Te2Se (P2_1/c) (temperature: 300, bands: hse06, carriers: holes, doping: 19) was studied in strained cells' stresses (r2SCAN), where its longitudinal modulus used as AMSET input equals 24 GPa.
Ta2Au3Cu3Se8 (R3m) was studied in strained cells' stresses (r2SCAN), where its longitudinal modulus used as AMSET input equals 37 GPa.
Si2Te3 (silicon sesquitelluride) (C2/m) (temperature: 900, bands: hse06, carriers: electrons, doping: 19) was studied in strained cells' stresses (r2SCAN+rVV10), where its longitudinal modulus used as AMSET input equals 21 GPa.
MoLa2O6 (I4_1/acd) was studied in strained cells' stresses (r2SCAN), where its longitudinal modulus used as AMSET input equals 168 GPa.
Sn4AlGaRb2 (P2_1) was studied in strained cells' stresses (r2SCAN), where its longitudinal modulus used as AMSET input equals 73 GPa.
ZrI2 (P63/mmc) (temperature: 600, bands: hse06, carriers: holes, doping: 19) was studied in strained cells' stresses (r2SCAN+rVV10), where its longitudinal modulus used as AMSET input equals 58 GPa.
Within strained cells' stresses (r2SCAN), InCsSb4 (Pnma) (temperature: 600, bands: hse06, carriers: electrons, doping: 19) is found to have a longitudinal modulus used as AMSET input of 39 GPa.
MoTe2 (molybdenum(IV) telluride) (R-3m) (temperature: 600, carriers: electrons, doping: 19) was studied in strained cells' stresses (r2SCAN+rVV10), where its longitudinal modulus used as AMSET input equals 68 GPa.
Within strained cells' stresses (r2SCAN+rVV10), Te8S (C2) (temperature: 300, bands: hse06, carriers: electrons, doping: 19) is found to have a longitudinal modulus used as AMSET input of 43 GPa.
Bi3LaNa6 (R-3m) (temperature: 900, bands: hse06, carriers: electrons, doping: 19) was studied in strained cells' stresses (r2SCAN), where its longitudinal modulus used as AMSET input equals 51 GPa.
Within strained cells' stresses (r2SCAN), In3S2 (C2/m) (temperature: 900, bands: hse06, carriers: holes, doping: 19) is found to have a longitudinal modulus used as AMSET input of 33 GPa.
Within strained cells' stresses (r2SCAN+rVV10), CuLi2Sb (F-43m) (temperature: 600, bands: hse06, carriers: holes, doping: 19) is found to have a longitudinal modulus used as AMSET input of 114 GPa.
Mg3Sb2 (I-42d) (temperature: 300, bands: hse06, carriers: electrons, doping: 19) was studied in strained cells' stresses (r2SCAN+rVV10), where its longitudinal modulus used as AMSET input equals 71 GPa.
Within strained cells' stresses (r2SCAN+rVV10), SnMg11As8 (P-3m1) (temperature: 900, bands: hse06, carriers: electrons, doping: 19) is found to have a longitudinal modulus used as AMSET input of 96 GPa.
half-Heusler SnCoTa (F-43m) (temperature: 300, bands: hse06, carriers: holes, doping: 19) was studied in strained cells' stresses (r2SCAN), where its longitudinal modulus used as AMSET input equals 307 GPa.
ThPbTe3 (Fddd) (temperature: 600, bands: hse06, carriers: holes, doping: 19) was studied in strained cells' stresses (r2SCAN), where its longitudinal modulus used as AMSET input equals 35 GPa.
Within strained cells' stresses (r2SCAN), PbIn3Ni4TiZr3Li3 (Cm) (temperature: 300, bands: hse06, carriers: holes, doping: 19) is found to have a longitudinal modulus used as AMSET input of 208 GPa.
Within strained cells' stresses (r2SCAN), SnAgCu2P7 (P2_1/m) (temperature: 600, bands: hse06, carriers: electrons, doping: 19) is found to have a longitudinal modulus used as AMSET input of 139 GPa.
Within strained cells' stresses (r2SCAN+rVV10), Hg3ZnS4 (I-42m) (temperature: 600, bands: hse06, carriers: electrons, doping: 19) is found to have a longitudinal modulus used as AMSET input of 89 GPa.
Within strained cells' stresses (r2SCAN), YCuZnAsP (P3m1) (temperature: 900, bands: hse06, carriers: electrons, doping: 19) is found to have a longitudinal modulus used as AMSET input of 151 GPa.
Within strained cells' stresses (r2SCAN+rVV10), Bi2SrLi6Te (R3m) (temperature: 600, bands: hse06, carriers: electrons, doping: 19) is found to have a longitudinal modulus used as AMSET input of 60 GPa.
InWO4 (C2/m) (temperature: 600, bands: hse06, carriers: holes, doping: 19) was studied in strained cells' stresses (r2SCAN+U), where its longitudinal modulus used as AMSET input equals 336 GPa.
Au3Ag3Ge4Si6P12 (R3m) (temperature: 900, bands: hse06, carriers: holes, doping: 19) was studied in strained cells' stresses (r2SCAN), where its longitudinal modulus used as AMSET input equals 147 GPa.
Cu2ZnSiTe3S (Cm) was studied in strained cells' stresses (r2SCAN), where its longitudinal modulus used as AMSET input equals 102 GPa.
Within strained cells' stresses (r2SCAN), SnHgBaP2 (Cc) (temperature: 600, bands: hse06, carriers: holes, doping: 19) is found to have a longitudinal modulus used as AMSET input of 88 GPa.
sulvanite-type copper tantalum telluride (temperature: 900, bands: hse06, carriers: electrons, doping: 19) was studied in strained cells' stresses (r2SCAN), where its longitudinal modulus used as AMSET input equals 65 GPa.
Within strained cells' stresses (r2SCAN+rVV10), Ga3CuAs2Te2 (P-4m2) is found to have a longitudinal modulus used as AMSET input of 113 GPa.
Within strained cells' stresses (r2SCAN), W2OsTe4 (P-1) (temperature: 600, bands: hse06, carriers: holes, doping: 19) is found to have a longitudinal modulus used as AMSET input of 83 GPa.
Within strained cells' stresses (r2SCAN+U), Ni3Mg2O8 (C2/m) is found to have a longitudinal modulus used as AMSET input of 244 GPa.
NiBaC2 (P4_1) (temperature: 600, bands: hse06, carriers: holes, doping: 19) was studied in strained cells' stresses (r2SCAN+rVV10), where its longitudinal modulus used as AMSET input equals 158 GPa.
ScAgTe2 (P6_3mc) (temperature: 900, bands: hse06, carriers: holes, doping: 19) was studied in strained cells' stresses (r2SCAN), where its longitudinal modulus used as AMSET input equals 73 GPa.
stannite GaZn2CuSe4 was studied in strained cells' stresses (r2SCAN), where its longitudinal modulus used as AMSET input equals 110 GPa.